We ran r²SCAN on Ga1 Mg3 Pd1 in #6 and found that its average volume per atom is 18.4 A^3/atom.
We ran r²SCAN on K3 Na1 Np2 O6 in #15 and found that its average volume per atom is 16.6 A^3/atom.
When Br8 Cu2 In1 in #12 is calculated with r²SCAN+rVV10, the average volume per atom is 30.5 A^3/atom.
We ran r²SCAN on Co2 Fe1 Ga2 Ir2 Mn1 in #115 and found that its average volume per atom is 12.8 A^3/atom.